amorphous In-Ga oxide (In:Ga = 2:1), In atom (neighbours O at 2.12, 2.12, 2.17, 2.18 and 2.44 Å; H at 1.93 Å; nearest metal Ga at 3.06 Å; 1.93 Å from the defect) at interstitial H (charge -1; as H on metal; nearest metals In at 1.9 Å, In at 1.9 Å, Ga at 2.3 Å, In at 3.2 Å and Ga at 3.3 Å) by LAK on r2SCAN geometries (remark: such values missed their lab check, which had only other elements; a learned potential made the glass; usually not the lowest form at this charge) -> indium-115 quadrupolar coupling C_Q 204 MHz, η (EFG) 0.73